First-principles data

rutile cell of 8 TiO2 formula units in which germanium replaces 5 of the titanium atoms, single quasi-random supercell, zero stress; LDA (remark: not checked against measurements); total energy referenced to 0.375 rutile-phase TiO2 plus 0.625 rutile-phase GeO2 71.3 meV per formula unit
amorphous InGaZnO4 generated with a cooling rate of 270 K/ps, O atom (bonded to 3 In and 1 Ga; 3.66 Å from the defect) at interstitial H (charge -1; as H on metal; nearest metals Ga at 1.6 Å, Ga at 2.3 Å, In at 2.5 Å, Ga at 3.0 Å and Ga at 3.2 Å); r²SCAN (remark: such values missed their lab check; a learned potential made the glass; usually not the lowest form at this charge); ¹⁷O C_Q -3.27 MHz; EFG asymmetry parameter η 0.67
parallel bilayer of H-MoTe2 in AbA AbA stacking, anion sites in capitals, lowest plane first, at a biaxial strain of +2%; HSE06-D3(BJ) on r2SCAN+rVV10 geometries (remark: not checked against measurements; sensitive to the layer spacing, which this method didn't relax); energy measured from that of the AbA BcB registry 192.33 meV per unit cell
gas-phase ZrCl2Br2 fragmenting into ZrClBr2 and atomic chlorine; ωB97M-V//ωB97X-D3(BJ) (remark: not checked against measurements); bond dissociation energy at 0 K 4.84 eV
amorphous SiO2 surface bearing 4.1 OH groups per nm², reaction C2H3O2* + H* → AcOH at a full inhibitor layer of acetic acid (bound by AcOH + OH* → C2H3O2* + H2O; 3.4 per nm²), 1.45 nm² surface unit cell; transition-state theory on r2SCAN+rVV10 (remark: this method missed its lab check on layers' densities and losses; one patch of a glass that a learned potential made; the slab has a lower form); log10 of the desorption rate constant of the gaseous product in s⁻¹ at 250 °C 10.2
θ-copper dialuminide [I4/mcm], Ge-for-Cu substitution; RPBE (remark: not checked against measurements); algebraically smallest eigenvalue of Pij, the elastic dipole tensor (positive if the crystal expands) 3.7 eV; intermediate principal elastic dipole component (sign convention: positive = expansive) 3.7 eV; largest principal value of the elastic dipole tensor (positive for lattice expansion) 7.2 eV
gas-phase dissociative electron attachment e⁻ + WOF4(NHMe2) → WOF3(NHMe2)⁻ + F; r2SCAN-D4//ωB97X-D3(BJ) (remark: not checked against measurements; a ground state's spin is unsure); 0 K thermochemical threshold energy 4.67 eV
amorphous Si3N4 with 4.3 NH2 and 4.3 NH per nm², reaction Ru(tmm)(CO)3 → Ru(tmm)(CO)2* + CO (Ru(tmm)(CO)3 = tricarbonyl(trimethylenemethane)ruthenium) at a full inhibitor layer of butylamine (bound by BuNH2 → C4H11N*; 1.7 per nm²), 1.16 nm² cell, gas at 10 Pa; transition-state theory on r2SCAN+rVV10 (remark: not checked against measurements; an unconfirmed saddle; its edge-sharing tetrahedra may be unusually reactive; one patch of a glass that a learned potential made; the reference layer relaxed to a lower form; the slab has a lower form; with estimated vibrations); log10(net TOF / s⁻¹) at 150 °C, without competing reactions -14.0; log10(net TOF / s⁻¹) at 250 °C, without competing reactions -11.4; log10(net TOF / s⁻¹) at 350 °C, without competing reactions -9.6
gas-phase DI process InH3(C2H4) + e⁻ → C2H4 + [InH3]⁺ (loosely bound adduct of its fragments) + 2 e⁻; r2SCAN-D4//ωB97X-D3(BJ) (remark: not checked against measurements); 0 K thermochemical threshold energy 9.87 eV
an isolated pair of neutral Mn and Xe atoms, lowest electronic state found, relative to the separate atoms; scalar-relativistic MP2 (remark: not checked against measurements); pair potential V(r) at r = 2.8 Å 0.630 eV; pair potential V(r) at r = 3 Å 0.376 eV; pair potential V(r) at r = 3.25 Å 0.185 eV; pair potential V(r) at r = 3.5 Å 0.077 eV; pair potential V(r) at r = 3.75 Å 0.020 eV
CHCHC(CHC)CHC(ads) → CCHCCHC(ads) + C2H2(ads) on Ni(111); harmonic transition-state theory on rev-vdW-DF2 (remark: this method missed its lab check on barriers); log10 kf(200 °C) in s⁻¹ 4.0; log10 kf(300 °C) in s⁻¹ 5.6; log10 kf(400 °C) in s⁻¹ 6.8; lg(k_rev/s⁻¹) at 300 °C, site-normalised, unit coverages 4.1
Co(CH2CCH2)(CO)3(ads) → Co(CO)3(ads) + CH2CCH2(ads) on Co(0001); optB88-vdW//rev-vdW-DF2 (remark: the same calculation in rev-vdW-DF2 missed its lab check); ETS − EIS, with the adsorbed reactant as initial state 0.40 eV
reaction Ti(CH3CH(CH3)O)4* → Ti(CH3CH(CH3)O)3* + CH3CH(CH3)O* on Si-terminated C54-TiSi2(111) precovered with 17.6 Ti per nm², 1.82 nm² surface supercell; harmonic transition-state theory on r2SCAN+rVV10//rev-vdW-DF2 (remark: the same calculation in rev-vdW-DF2 missed its lab check on clean surfaces' barriers; may include the slab's own magnetism; an adsorbed state may be short-lived; only an estimate, as no saddle converged; may be too fast, as any rise to the separated fragments isn't counted); log10 kf(200 °C) in s⁻¹ 10.7; log10 kf(300 °C) in s⁻¹ 11.0; log10 kf(400 °C) in s⁻¹ 11.2
reaction 2 Al(C2H5)3(g) + 1/2 [RhCl3]2(g) → RhAl(s) + AlCl3(g) + 3 C2H4(g) + 3 C2H6(g); ωB97M(2) with measured sublimation enthalpies and rev-vdW-DF2's formation energy of the solid (remark: the same calculation in ωB97M-V missed its lab check); reaction enthalpy ΔH at T = 298 K -7.01 eV
a-Ga-Zn-O (cation ratio Ga:Zn = 2:1), O atom (bonded to 1 Ga and 2 Zn; 3.62 Å from the defect) at interstitial H (charge -1; as H on metal; nearest metals Ga at 1.7 Å, Ga at 1.8 Å, Ga at 3.2 Å, Ga at 3.3 Å and Ga at 3.6 Å); r²SCAN (remark: not checked against measurements; a learned potential made the glass; usually not the lowest form at this charge; includes a lasting rearrangement of the glass; without the cell's charged background, about 0.2 eV higher per unit of positive charge; with the core hole its sign may differ); O 1s BE shift (initial state only) vs. mean O BE of the defect-free film -0.65 eV; initial-state O 1s core-level shift (CLS) from the same atom's binding energy in the pristine structure -0.22 eV
Si(100)-(2×1), with one OH and one H on each dimer, and every OH on the same side of the row, band of the bend of SiH bonded to three Si (2 modes per cell) at the reacting site after the step O-H* + HfCl4 → O-HfCl3* + HCl, 1.2 nm² cell; rev-vdW-DF2 (remark: not checked against measurements; the product may have lower forms); infrared band strength per cell for out-of-plane polarisation 0.5 km/mol